{"compound": "vacant O site in low-density amorphous InGaZnO4 (mass density 5.24 g/cm³)", "system": "simulation cell of 168 atoms, sample ID 8", "method": "HSE06 (relaxed in HSE06) + transition-state theory with r2SCAN prefactors", "remark": "a learned potential made the glass; not checked against measurements", "log10 D (cm²/s) at 100 °C, q = +2": -24.2, "log10 D (cm²/s) at 200 °C, q = +2": -19.3, "log10 D (cm²/s) at 300 °C, q = +2": -16.1, "log10 D (cm²/s) at 400 °C, q = +2": -13.8}